Simulation summary

NaV2O4 (space group P2/m), Li substituting for Na, 1 in 4 by PBE → substitution energy E_sub -0.51 eV
AlGaInSb3 (space group P3m1, #156), point defect Zn_In, at a (0001) biaxial strain of +1% (ordered structure's axes), site fraction 1/4 by PET-MAD-S 1.6 (machine-learned potential) → substitution energy E_sub 0.30 eV
Ti3C2Si (space group P63/mmc), In substituting for Si, 1 in 8 by SevenNet-l3i5 (machine-learned potential) → substitution energy E_sub 0.98 eV
In2Sc5YN8 (space group R3m, #160), point defect S_N (site 7 of 8), 1-in-24 replacement by SevenNet-0+D3(BJ) (machine-learned potential) → substitution energy E_sub 0.58 eV